First-principles data

Cu₂AlBS₄ (#82); Boltzmann equation in r2SCAN+rVV10; r2SCAN BTE coherent share of κ_lat at 300 K 2.00 %; ratio of maximum to minimum directional lattice thermal conductivity at 300 K from the Boltzmann transport equation with the r2SCAN functional 1.14; κ_lat along the lowest-conductivity axis (T = 300 K, BTE, r²SCAN) 7.35 W/(m K); average frequency-normalised phonon linewidth at 300 K (Boltzmann transport, r2SCAN) 1.80 %; r²SCAN+rVV10 κ_l,avg at T = 300 K 7.69 W/(m K)